Simulation summary

When Ni (single atom) / free-standing 1L h-BN with tetravacancy (1 N + 3 adjacent atoms missing) is calculated with rev-vdW-DF2 on r2SCAN+rVV10 geometries (remark: not checked against measurements; leaving the opening costs more), the barrier to pass through the sheet from where it lands is 0.04 eV.
When one Ca atom on free-standing monolayer 1H-TaS2 with two S vacancies, one in each face and as close as they can be is calculated with rev-vdW-DF2 (remark: not checked against measurements; a trap on the path costs more to leave), the barrier to pass through the sheet from where it lands is 3.12 eV.
We ran RPBE-D3(0) on r2SCAN+rVV10 geometries on a free-standing h-BN monolayer with one B vacancy and one Cl atom on its surface (remark: r2SCAN+rVV10 missed the one such barrier measured; partly strain, at r2SCAN+rVV10's lattice constant) and found that its barrier to pass through the sheet from where it lands is 2.12 eV, its energy relative to the free atom (at the transition state for passing through) is -0.31 eV, its energy relative to ½ Cl2 (at the transition state for passing through) is 0.99 eV and its energy relative to an adatom on the pristine sheet (at the transition state for passing through) is 0.31 eV.
When Cr single atom + V_S(top) in free-standing 1T-ZrS2 monolayer is calculated with r2SCAN+rVV10 (remark: not checked against measurements), the barrier to pass through the sheet from where it lands (from above) is 2.77 eV and the barrier to pass through the sheet from where it lands (from below) is 2.61 eV.
When free-standing h-BN monolayer with one B vacancy, the 3 atoms bordering it swapped for O, plus one Bi adatom is calculated with rev-vdW-DF2 on r2SCAN+rVV10 geometries (remark: not checked against measurements; assumes that the spin changes freely), the barrier to pass through the sheet from where it lands is 5.54 eV.
When Sb adatom on substrate-free graphene with a V2 (divacancy) defect is calculated with RPBE on r2SCAN+rVV10 geometries (remark: not checked against measurements; leaving the opening costs more), the barrier to pass through the sheet from where it lands is 1.18 eV.
We ran r2SCAN+rVV10 on one Li atom on a free-standing 1H-MoS2 monolayer with an S tetravacancy, two adjacent sites vacant in both the top and bottom faces (remark: not checked against measurements) and found that its barrier to pass through the sheet from where it lands is 2.47 eV.
We ran RPBE on r2SCAN+rVV10 geometries on one chromium atom on a free-standing, defect-free graphene sheet (remark: not checked against measurements; assumes that the spin changes freely) and found that its barrier to pass through the sheet from where it lands is 7.08 eV.
When one Na atom on free-standing monolayer 1H-MoTe2 with one Te vacancy in the upper face is calculated with r2SCAN+rVV10 (remark: not checked against measurements), the barrier to pass through the sheet from where it lands (from above) is 3.96 eV and the barrier to pass through the sheet from where it lands (from below) is 3.96 eV.
We ran HSE06+rVV10 on r2SCAN+rVV10 geometries on one Rh atom on free-standing pristine monolayer 1H-WS2 (remark: not checked against measurements) and found that its barrier to pass through the sheet from where it lands is 4.65 eV.
We ran RPBE on r2SCAN+rVV10 geometries on one Fe atom on a free-standing 1H-WSe2 monolayer with an Se tetravacancy, two adjacent sites vacant in both the top and bottom faces (remark: not checked against measurements; assumes that the spin changes freely; leaving the opening costs more) and found that its barrier to pass through the sheet from where it lands is 0.99 eV.
When one Fe atom on a free-standing trigonal-prismatic (1H) WS2 monolayer missing one S atom from its upper face is calculated with HSE06+rVV10 on r2SCAN+rVV10 geometries (remark: not checked against measurements), the barrier to pass through the sheet from where it lands (from above) is 4.86 eV and the barrier to pass through the sheet from where it lands (from below) is 3.18 eV.
We ran HSE06+rVV10 on r2SCAN+rVV10 geometries on one Cu atom on free-standing pristine monolayer 1H-MoS2, at 2% biaxial tension (remark: not checked against measurements) and found that its barrier to pass through the sheet from where it lands is 3.26 eV.
We ran rev-vdW-DF2 on single Ca atom on freestanding pristine monolayer 1H-NbS2 (remark: not checked against measurements) and found that its barrier to pass through the sheet from where it lands is 4.92 eV.
We ran HSE06+rVV10 on r2SCAN+rVV10 geometries on lone Ag atom on a free-standing 1H-MoS2 sheet, one layer thick, with Re substituting for one Mo (remark: not checked against measurements) and found that its barrier to pass through the sheet from where it lands is 4.96 eV.
We ran r2SCAN+rVV10 on one C atom on defective freestanding ML 1H-WS2 (single S vacancy in the top plane) (remark: r2SCAN+rVV10 missed the one such barrier measured; bonds of the sheet break open; only between two bound sites, not for getting free) and found that its barrier to pass through the sheet from where it lands (from above) is 5.20 eV and its barrier to pass through the sheet from where it lands (from below) is 0.95 eV.
When one Ir atom on a free-standing trigonal-prismatic (1H) WSe2 monolayer missing one Se atom from its upper face is calculated with rev-vdW-DF2 on r2SCAN+rVV10 geometries (remark: not checked against measurements; from below, a trap on the path costs more to leave), the barrier to pass through the sheet from where it lands (from above) is 3.35 eV and the barrier to pass through the sheet from where it lands (from below) is 0.23 eV.
When one Mn atom on a free-standing trigonal-prismatic (1H) WS2 monolayer missing one S atom from its upper face is calculated with RPBE on r2SCAN+rVV10 geometries (remark: not checked against measurements; assumes that the spin changes freely), the barrier to pass through the sheet from where it lands (from above) is 5.00 eV and the barrier to pass through the sheet from where it lands (from below) is 2.80 eV.
We ran HSE06+rVV10 on r2SCAN+rVV10 geometries on Fe single atom + V_S(top) in free-standing 1T-SnS2 monolayer (remark: not checked against measurements) and found that its barrier to pass through the sheet from where it lands (from above) is 1.44 eV, its barrier to pass through the sheet from where it lands (from below) is 2.71 eV and its barrier to pass through the sheet from its deepest site is 2.56 eV.
We ran r2SCAN+rVV10 on single Sb atom on free-standing monolayer 1H-WSe2 with a V_WSe3 vacancy complex (one W and three neighbouring Se, cut from the upper face) (remark: not checked against measurements; leaving the opening costs more) and found that its barrier to pass through the sheet from where it lands (from above) is 1.20 eV and its barrier to pass through the sheet from where it lands (from below) is 1.10 eV.
When Sc single atom + V_Se(top) in free-standing 1T-PtSe2 monolayer is calculated with RPBE on r2SCAN+rVV10 geometries (remark: not checked against measurements; from below, a trap on the path costs more to leave; leaving the opening costs more), the barrier to pass through the sheet from where it lands (from above) is 1.09 eV and the barrier to pass through the sheet from where it lands (from below) is 0.18 eV.
We ran rev-vdW-DF2 on r2SCAN+rVV10 geometries on free-standing h-BN monolayer with one B vacancy, the 3 atoms bordering it swapped for O, plus one Mo adatom (remark: not checked against measurements; assumes that the spin changes freely) and found that its barrier to pass through the sheet from where it lands is 2.51 eV.
When one Pd adatom on freestanding perfect h-BN monolayer with the in-plane lattice expanded by 4% biaxially is calculated with HSE06+rVV10 on r2SCAN+rVV10 geometries (remark: not checked against measurements), the barrier to pass through the sheet from where it lands is 6.23 eV.
When one Pd atom on free-standing monolayer 1T-PtSe2 with one Pt vacancy is calculated with r2SCAN+rVV10 (remark: not checked against measurements; may not be converged; a trap on the path costs more to leave; the highest hop lies on one face, not in the crossing), the barrier to pass through the sheet from where it lands (from above) is 0.22 eV and the barrier to pass through the sheet from where it lands (from below) is 2.01 eV.